DFT results

VTaP<sub>2</sub>O<sub>10</sub> (Cm) was studied in GGA-PBEsol, where its average V nearest-neighbor distance equals 1.564 angstrom and its average Ta nearest-neighbor distance equals 1.725 angstrom.